Simulation summary

alpha-alumina, defect pair of C incorporated on the O sublattice and F incorporated on the O sublattice (CO–FO), charge 0, spin 1/2, about C1 symmetry, nucleus: Al with 4 O at 1.79 to 1.98 Å and 1 C at 1.93 Å, 1.93 Å from the atom with the most spin
functional: DFT-HSE06
e²qQ/h of ²⁷Al: -14.1 MHz
η<sub>EFG</sub>: 0.20
integrated spin magnetization in the atom's Voronoi volume: 0.021 electrons
integrated s spin density inside the atomic PAW sphere: 0.004 electrons
spin-up minus spin-down p occupation in the atom's PAW sphere: 0.006 electrons
d-orbital spin population in the atom's PAW sphere: 0.004 electrons

AlN (aluminum nitride), Mn incorporated on the Al sublattice (MnAl), charge +1, spin 3/2, about Cs symmetry, nucleus: Al with 4 N at 1.87 to 1.89 Å, 3.16 Å from the atom with the most spin, mean of 2 alike
functional: r²SCAN on HSE06 geometries
e²qQ/h of ²⁷Al: -2.44 MHz
integrated spin magnetization in the atom's Voronoi volume: 0.014 electrons